Simulation summary

## amorphous InGaZnO4 of low density (5.53 g/cm³), Zn atom (bonded to 4 O at 1.89 to 2.27 Å), defect-free, quenched sample 6
r2SCAN results
remark: such values missed their lab check; a learned potential made the glass
zinc-67 quadrupolar coupling C_Q: 45.8 MHz
asymmetry parameter of the nuclear quadrupole interaction: 0.44